| Compound | System | Method | Remark | Thermochemical threshold E<sub>th</sub>(0 K) [eV] |
|---|---|---|---|---|
| EI fragmentation Ru(CO)<sub>4</sub>(OH<sub>2</sub>) + e⁻ → [H<sub>2</sub>O]⁺ + Ru(CO)<sub>4</sub> + 2e⁻ (gas phase) | - | B2GP-PLYP-D3(BJ)//ωB97X-D3(BJ) | not checked against measurements | 12.74 |
| gas-phase dissociative ionization e⁻ + Mo(tBu)F5 → MoF5⁺ + tBu + 2 e⁻ | - | r2SCAN-D4//ωB97X-D3(BJ) | not checked against measurements | 10.77 |
| the gas-phase dissociative electron attachment e⁻ + Mn(O2CH) → Mn + O2CH⁻ | - | r2SCAN-D4//ωB97X-D3(BJ) | not checked against measurements | 0.83 |
| gas-phase ion-pair formation e⁻ + MoCp2Cl2 → MoCp2Cl⁺ + Cl⁻ + e⁻ | - | PBE0-D3(BJ)//ωB97X-D3(BJ) | not checked against measurements; a ground state's spin is unsure | 5.60 |
| gas-phase electron-impact dissociative ionization GeF<sub>2</sub> + e⁻ → F⁺ + GeF + 2e⁻ | - | B2GP-PLYP-D3(BJ)//ωB97X-D3(BJ) | not checked against measurements | 23.00 |
| dissociative ionization of gaseous SnF(NH<sub>2</sub>)<sub>2</sub> to SnF(NH<sub>2</sub>)⁺ + NH<sub>2</sub> + 2e⁻ by electron impact | - | B2GP-PLYP-D3(BJ)//ωB97X-D3(BJ) | not checked against measurements | 10.09 |
| gas-phase electron-impact dissociative ionization TaCl<sub>5</sub>(C<sub>2</sub>H<sub>4</sub>) + e⁻ → Cl⁺ + TaCl<sub>4</sub>(C<sub>2</sub>H<sub>4</sub>) + 2e⁻ | - | B2GP-PLYP-D3(BJ)//ωB97X-D3(BJ) | not checked against measurements | 16.45 |
| gas-phase dissociative ionization e⁻ + BCl(NMe2)2 → B(NMe2)2 + Cl⁺ + 2 e⁻ | - | B2GP-PLYP-D3(BJ)//ωB97X-D3(BJ) | not checked against measurements | 18.04 |
| gas-phase dissociative ionization e⁻ + GeH3(iPr) → GeH3⁺ + iPr + 2 e⁻ | - | PBE0-D3(BJ)//ωB97X-D3(BJ) | not checked against measurements | 10.90 |
| the gas-phase dissociative electron attachment e⁻ + TaCl3(OH) → TaCl3 + OH⁻ | - | ωB97M-V//ωB97X-D3(BJ) | not checked against measurements; a ground state's spin is unsure; spin-contaminated | 3.10 |
| EI fragmentation CF<sub>3</sub>CH<sub>2</sub>CF<sub>3</sub> + e⁻ → [CF<sub>3</sub>]⁺ + CF<sub>3</sub>CH<sub>2</sub> + 2e⁻ (gas phase) | parent molecule: 1,1,1,3,3,3-hexafluoropropane | PBE0-D3(BJ)//ωB97X-D3(BJ) | - | 13.07 |
| gas-phase dissociative ionization e⁻ + Mo(allyl)(CO) → Mo(allyl)⁺ + CO + 2 e⁻ | - | B2GP-PLYP-D3(BJ)//ωB97X-D3(BJ) | not checked against measurements; a ground state's spin is unsure; spin-contaminated | 7.86 |
| the gas-phase dissociative ionization e⁻ + MoCpBr → MoBr⁺ + Cp + 2 e⁻ | - | r2SCAN-D4//ωB97X-D3(BJ) | not checked against measurements | 11.79 |
| the gas-phase dissociative electron attachment e⁻ + CoCl2(PH3) → CoCl(PH3) + Cl⁻ | - | CCSD(T)//ωB97X-D3(BJ) | not checked against measurements | -0.08 |
| gas-phase ion-pair formation e⁻ + Sn(NEtMe)3 → Sn(NEtMe)2⁻ + NEtMe⁺ (rearranged) + e⁻ | - | r2SCAN-D4//ωB97X-D3(BJ) | not checked against measurements | 5.58 |
| electron-impact dissociative attachment of TiOF gas forming TiF and O⁻ | - | CCSD(T)//ωB97X-D3(BJ) | not checked against measurements; some of this molecule's thresholds have a large triples correction | 5.64 |
| EI fragmentation Rh(SiH<sub>3</sub>)(CO) + e⁻ → [SiH<sub>3</sub>]⁺ + Rh(CO) + 2e⁻ (gas phase) | - | PBE0-D3(BJ)//ωB97X-D3(BJ) | not checked against measurements | 11.04 |
| gas-phase dissociative electron attachment e⁻ + TiCp(NH2)3 → TiCp(NH2)2 + NH2⁻ | - | PBE0-D3(BJ)//ωB97X-D3(BJ) | not checked against measurements | 2.51 |
| gas-phase dissociative electron attachment e⁻ + OsMe2 → OsMe + CH3⁻ | - | ωB97M-V//ωB97X-D3(BJ) | not checked against measurements | 2.63 |
| gas-phase dissociative ionization e⁻ + ZrCl(OMe) → ZrCl⁺ + OCH3 + 2 e⁻ | - | B2GP-PLYP-D3(BJ)//ωB97X-D3(BJ) | not checked against measurements; a ground state's spin is unsure | 11.85 |
| gas-phase electron-impact dissociative ionization TeI<sub>3</sub> + e⁻ → I⁺ + TeI<sub>2</sub> + 2e⁻ | - | ωB97M-V//ωB97X-D3(BJ) | not checked against measurements | 10.73 |
| gas-phase electron-impact dissociative ionization GaH<sub>2</sub>F + e⁻ → F⁺ + GaH<sub>2</sub> + 2e⁻ | - | PBE0-D3(BJ)//ωB97X-D3(BJ) | not checked against measurements | 22.94 |
| CClI<sub>2</sub>⁺ formation from gas-phase CClI<sub>3</sub> (e⁻ + CClI<sub>3</sub> → CClI<sub>2</sub>⁺ + I + 2e⁻) | - | r2SCAN-D4//ωB97X-D3(BJ) | - | 8.96 |
| the gas-phase dissociative electron attachment e⁻ + SO2I2 → SOI2 + O⁻ | - | PBE0-D3(BJ)//ωB97X-D3(BJ) | not checked against measurements | 2.60 |